Simulation summary

| Compound | Space group | Case | Method | Work function [eV] |
|---|---|---|---|---|
| Hf5BSb3 | P63/mcm | (10-10)-oriented surface | r2SCAN | 4.1 |
| Sc2WRu3 | Cmmm | (010)-oriented surface | r2SCAN | 4.0 |
| Zr3TaN2 | Cmcm | (112)-oriented surface | r2SCAN | 3.2 |
| Co2CrGa | Fm-3m | (210)-oriented surface | r2SCAN | 4.2 |